| Crystal | System | Functional | Remark | avg. ICOHP(Al–Al) of intact backbonds before modification (lifted surface Al bound to 3 added F) [eV] | ICOHP averaged over the remaining back bonds to Al after the modification step, for a lifted surface Al bonded to 3 of the added F atoms [eV] |
|---|---|---|---|---|---|
| initially bare Al(111), after adsorbing 3.6 F per nm² | 0.83 nm² cell | r2SCAN+rVV10 | a rebuilt layer, which a real surface needn't reach; from a provisional projection | -2.21 | -2.54 |